Compound & Symmetry & Case & Method & Result \\
\hline
HgSe2 & No. 152 & temperature: 600, bands: hse06, carriers: electrons, doping: 19 & AMSET without the carriers' screening of phonons (r2SCAN's bands fitted to HSE06's, with spin-orbit coupling) & AMSET-calculated electron mobility μe at 600 K 9 cm²/(V s); second-best-axis μn at 600 K computed with AMSET 9 cm²/(V s); relative contribution of polar optical phonons to electron scattering in the pure crystal at 600 K 94 %; intrinsic electron–polar-phonon scattering rate at 600 K 151.2 per ps; AMSET-calculated mobility at 600 K for an electron concentration of 10¹⁹ cm⁻³ 8 cm²/(V s); n-type electrical conductivity from AMSET at a carrier density of 10¹⁹ cm⁻³ and T = 600 K 13 S/cm \\
MnFe3Ga & No. 11 & - & r2SCAN meta-GGA & magnetic moment 2.22 μB/atom \\